We ran rVV10 on CNH6F [R3m] (+1% biaxial strain in the (0001) plane) and found that its E_strain is 0.212 meV/atom and its average in-plane stress (σ_xx + σ_yy)/2 (tensile > 0) is 0.413 GPa.